Computed values

The (11-20) surface of Na2LiSbO4 in P-6m2 (7.2 Å film) was studied in DFT-PBEsol, where its surface energy σ equals 0.23 J/m2.
a (110)-oriented Fe2CuNi surface in P4/mmm (film thickness 5.4 Å) was studied in DFT-PBE, where its surface energy σ equals 2.05 J/m2.
Within PET-OMAD-S (machine-learned potential), the (100) surface of Co2ZrSi2 in I4/mmm (7.4 Å film) is found to have a surface energy σ of 2.69 J/m2.
a (100)-oriented ZrNiGe2 surface in Pmn2_1 (film thickness 5.9 Å) was studied in RPBE (remark: doubtful: it includes the strain energy of another functional's geometry), where its surface energy σ equals 0.92 J/m2.
Within DFT-r2SCAN, the (001) surface of C49 TiSi2 in Cmcm (5.3 Å film) (remark: doubtful: it includes the strain energy of another functional's geometry) is found to have a surface energy σ of 1.78 J/m2.
Within MACE-MPA-0 (machine-learned potential), the (010) surface of PdNiGe2 in Pmc21 (6.0 Å film) is found to have a surface energy σ of 1.34 J/m2.
a (100)-oriented LaRhSi3 surface in I4mm (film thickness 4.3 Å) was studied in DFT-PBE, where its surface energy σ equals 1.21 J/m2.
Within DFT-PBEsol, the (010) surface of In3P2Sb in Imm2 (13.1 Å film) (remark: doubtful: it includes the strain energy of another functional's geometry) is found to have a surface energy σ of 0.65 J/m2.
Within DFT-PBEsol, a (0001)-oriented alpha-quartz SiO2 surface in P3_221 (film thickness 7.3 Å) is found to have a surface energy σ of 2.39 J/m2. As measured, SiO2 (quartz, P3121) has a mean surface energy of 0.78 J/m² (powder).
Within DFT-r2SCAN, the (11-20) surface of YAlInN3 in P3m1 (4.8 Å film) is found to have a surface energy σ of 2.10 J/m2.
a (100)-oriented MgAs2O6 surface in P4_2/mnm (film thickness 6.7 Å) was studied in MACE-MPA-0 (machine-learned potential), where its surface energy σ equals 0.47 J/m2.
Within DFT-PBEsol, a (001)-oriented A15 W surface (film thickness 3.1 Å) is found to have a surface energy σ of 3.66 J/m2. Measurements on W (bcc, Im-3m) find a mean surface energy of 2.8 J/m².